Computed values

At the PBEsol level, monoclinic Lu2NbVO8 (C2) shows a shortest distance from Lu to its first shell of neighbours of 2.233 Å and a longest distance from Lu to its first shell of neighbours of 2.398 Å.